DFT results

Task: estimate the r2SCAN meta-GGA result for a S-on-P substitution in zinc-blende GaP (F-43m, No. 216) (global-minimum configuration found for each charge state) (remark: not checked against measurements).
Answer: elastic dipole P at charge +1, Fermi level at the valence band maximum, with Pij = P δij (positive for expansion of the host) 1.3 eV

Task: estimate the DFT (PBEsol) result for a Li-on-Ti substitution in rock-salt TiC (Fm-3m, No. 225) (remark: not checked against measurements).
Answer: diagonal component of the isotropic elastic dipole tensor, P11 = P22 = P33 (positive for lattice expansion) 0.9 eV

Q: What does DFT (PBEsol) give for Co on Zr's site in rock-salt ZrN (Fm-3m) (remark: not checked against measurements)?
A: The diagonal component of the isotropic elastic dipole tensor, P11 = P22 = P33 (positive for lattice expansion) is -6.3 eV.

Q: What does DD-r2SCAN give for Tc on In's site in zinc-blende InP (F-43m) (in its lowest form at each charge)?
A: The elastic dipole P at charge +2, Fermi level at the valence band maximum, with Pij = P δij (positive for expansion of the host) is -3.3 eV.